First-principles data

With r2SCAN, we obtain for Heusler InAg2Pr (remark: 4f moments left out) a net spin moment of 0.00 Bohr magnetons per atom.

Calculations on Zr2TiC3 in P-3m1 with PBEsol yield a net spin moment of 0.00 Bohr magnetons per atom.

Calculations on L21 Ni$_{2}$ZrGa with r²SCAN+rVV10 yield a net spin moment of 0.00 Bohr magnetons per atom.

With HSE06, we obtain for LaMo$_{2}$SbO$_{9}$ in C2/c, No. 15 a net spin moment of 0.00 Bohr magnetons per atom.

Calculations on Mg$_{3}$Ni$_{2}$Ga in Fd$\bar{3}$m, No. 227 with r2SCAN yield a net spin moment of 0.00 Bohr magnetons per atom.

With r2SCAN, we obtain for La$_{4}$Hf$_{3}$O$_{12}$ in R$\bar{3}$, No. 148 a net spin moment of 0.00 Bohr magnetons per atom.

Calculations on GdAg$_{2}$Au in Pmmn, No. 59 with r2SCAN yield a net spin moment of 0.00 Bohr magnetons per atom.

With r2SCAN, we obtain for La$_{3}$RuSn in Pm, No. 6 (remark: the magnetic order is undecided) a net spin moment of 0.09 Bohr magnetons per atom.

Calculations on Ag16Be7PdGe8S32 in C2 with r2SCAN yield a net spin moment of 0.00 Bohr magnetons per atom.

Calculations on CsLiZn$_{3}$O$_{4}$ in Cm, No. 8 with HSE06 yield a net spin moment of 0.00 Bohr magnetons per atom.

With r²SCAN+rVV10, we obtain for Rb$_{3}$PS$_{4}$ in Pnma, No. 62 a net spin moment of 0.00 Bohr magnetons per atom.

With r2SCAN, we obtain for HfZr$_{2}$O$_{6}$ in Pnnm, No. 58 a net spin moment of 0.00 Bohr magnetons per atom.

Calculations on NbAsTe in Immm, No. 71 with r2SCAN yield a net spin moment of 0.00 Bohr magnetons per atom.

Calculations on KRuO$_{4}$ in I4$_{1}$/a, No. 88 with r2SCAN yield a net spin moment of 0.00 Bohr magnetons per atom.

With r²SCAN+U, we obtain for Sr$_{4}$Mg$_{3}$BeCo$_{4}$(PO$_{4}$)$_{8}$ in P1, No. 1 a net spin moment of 0.00 Bohr magnetons per atom.

With r2SCAN, we obtain for Al$_{2}$AsP in P$\bar{4}$m2, No. 115 a net spin moment of 0.00 Bohr magnetons per atom.

Calculations on Zn2C8O8N12H20BrCl3 in P1 with HSE06+D3 yield a net spin moment of 0.00 Bohr magnetons per atom.

With r2SCAN, we obtain for HfOS in P4/nmm, No. 129 a net spin moment of 0.00 Bohr magnetons per atom.

With r²SCAN+D4, we obtain for Al2Te4O11 in P21/c a net spin moment of 0.00 Bohr magnetons per atom.

Calculations on Fe$_{8}$Al$_{3}$ in R$\bar{3}$m, No. 166 with r²SCAN+rVV10 yield a net spin moment of 1.78 Bohr magnetons per atom.

With rev-vdW-DF2, we obtain for RbInTe in Cmcm, No. 63 a net spin moment of 0.00 Bohr magnetons per atom.

Calculations on Sc$_{6}$Cd$_{5}$Al in Cmmm, No. 65 with r2SCAN yield a net spin moment of 0.00 Bohr magnetons per atom.

Calculations on MnFeGa$_{2}$ in P4/mmm, No. 123 with r2SCAN yield a net spin moment of 0.00 Bohr magnetons per atom.

With r²SCANh, we obtain for Lu$_{15}$InO$_{16}$Se$_{8}$ in Cm, No. 8 a net spin moment of 0.00 Bohr magnetons per atom.